DFT results

Compound, Symmetry, Case, Functional, Remark, Result, observed
hafnium niobium oxide Hf₃NbO₈, Amm2, +2.25% biaxial strain in the (001) plane, WC, -, "energy relative to the unstrained cell 19.71 meV/atom; mean in-plane stress, positive in tension 12.80 GPa", -
In₂AlP₂Sb, I4mm, -, PBE, -, density of states within about 0.2 eV of the Fermi level 0.337 states/eV per atom, -
hafnium zirconium oxide HfZr₃O₈, P4̄2m, -, SevenNet-0+D3(BJ) (machine-learned potential), -, volume 11.4 Å³ per atom, -
PbGeSiN₄, I2₁2₁2₁, on the lattice of SnGeSiN4, PBEsol, -, calculated smallest direct gap 0.879 eV, -
Ga₄PBi₂Sb, I4̄2m, -, r2SCAN, -, volume 27.8 Å³ per atom, -
Mg₄GeSnO₈, P2/m, -, MACE-MPA-0+D3(BJ) (machine-learned potential), -, bulk modulus 145 GPa, -
Ga5P2As2Sb, R3m, -2.4% biaxial strain in the (10-10) plane, GFN1-xTB (tight binding), -, "energy relative to the unstrained cell 10.07 meV/atom; mean in-plane stress, positive in tension -2.884 GPa", -
silver aluminum gallium selenide Ag₂AlGaSe₄, I4̄, -, PBEsol, without LO-TO splitting, highest zone-center phonon frequency 342 cm⁻¹, -
HgPNI₂, Amm2, -, HSE06@PBE, -, calculated smallest direct gap 2.125 eV, -
Fe8Co7Ni, P4/mmm, -2% biaxial strain in the (001) plane, PBE, -, net magnetic moment 2.21 μB per atom, -
intermetallic EuAu₃In₃, Pmmn, -, PBE+U, -, largest spin moment on one atom 6.740 μB, -
intermetallic AgIn, Pm3̄m, -, r2SCAN, -, volume 20.8 Å³ per atom, -
lead zirconium titanium oxide Pb₃ZrTi₂O₉, Pm, +0.75% biaxial strain in the (001) plane, PBEsol, doubtful, hole mass (harmonic mean over directions) 0.524 m_e, -
sodium zinc germanide NaZn₂Ge₂, I4/mmm, +2% uniaxial strain along [001], PBEsol, -, volume 18.9 Å³ per atom, -
cubic Si₃N₄, -, -, r2SCAN+D3(BJ), -, calculated band gap 3.95 eV, band gap = 4.8 eV (c (cubic))
SnSi₃O₈, Cmmm, -, PBE, -, volume 9.1 Å³ per atom, -